[MACE-MPA-0 (machine-learned potential)] L12 TaCo3 (Pm-3m): softest optical mode frequency at q = 0 (negative if unstable) = 140.7 1/cm
[PET-OMAD-S (machine-learned potential)] W2SiC (P4/mmm): softest optical mode frequency at q = 0 (negative if unstable) = -127.6 1/cm
[DFT (LDA)] TiMoSi2 (Pmm2): softest optical mode frequency at q = 0 (negative if unstable) = 186.0 1/cm
[DFT (PBEsol)] InCl (Cmcm): softest optical mode frequency at q = 0 (negative if unstable) = 24.16 1/cm
[GFN1-xTB (tight binding)] zinc blende GaN, uniaxial [111] strain of +1.5%: softest optical mode frequency at q = 0 (negative if unstable) = 397.1 1/cm
[DFT (PBEsol)] perovskite-type RbNbO3 (Amm2), uniaxial [001] strain of +2.4%: softest optical mode frequency at q = 0 (negative if unstable) = 137.0 1/cm, average ε∞ = 5.095, polarization-averaged long-wavelength refractive index = 2.257
[PBE+D3] ordered In0.5Al0.5Sb (R3m): softest optical mode frequency at q = 0 (negative if unstable) = 38.52 1/cm
[PET-OMAD-S (machine-learned potential)] GaAl2Sb3 (P3m1), -1.2% uniaxial strain along [0001]: softest optical mode frequency at q = 0 (negative if unstable) = 42.11 1/cm
[DFT (PBE)] CuAu-type In0.5Ga0.5As, (001) plane strained biaxially by +0.75%: softest optical mode frequency at q = 0 (negative if unstable) = 60.77 1/cm
[DFT (PBE)] Pt2ZnAg (P4/mmm), (001) plane strained biaxially by -2%: softest optical mode frequency at q = 0 (negative if unstable) = 101.1 1/cm
[DFT (PBE)] Li2Be2GeS (P4mm): softest optical mode frequency at q = 0 (negative if unstable) = -94.61 1/cm
[PET-OMAD-S (machine-learned potential)] RuCu (R-3m): softest optical mode frequency at q = 0 (negative if unstable) = 138.8 1/cm